## Ge4I4O3Rb8S13Sb4 [P1, #1]
r²SCAN+rVV10 results
shear modulus of elasticity: 6 GPa
Young's modulus (Y): 15 GPa

## Sr3LaTi4N8 [Cmm2]
r²SCAN results
shear modulus of elasticity: 49 GPa
Young's modulus (Y): 132 GPa

## AgIn2La3Te8 [I-42d, #122]
r²SCAN results
shear modulus of elasticity: 13 GPa
Young's modulus (Y): 35 GPa

## Co3Ge3Mn2V [Ima2, #46]
r²SCAN results
shear modulus of elasticity: 71 GPa
Young's modulus (Y): 182 GPa

## AlSi4C4N [R3m]
r²SCAN results
shear modulus of elasticity: 181 GPa
Young's modulus (Y): 427 GPa

## Mg11NiO12 [P4/mmm]
r²SCAN+U results
shear modulus of elasticity: 133 GPa
Young's modulus (Y): 316 GPa

## GaNOZn [R3m, #160]
r²SCAN results
shear modulus of elasticity: 76 GPa
Young's modulus (Y): 199 GPa

## CNTa4 [P-3m1, #164]
r²SCAN results
shear modulus of elasticity: 136 GPa
Young's modulus (Y): 351 GPa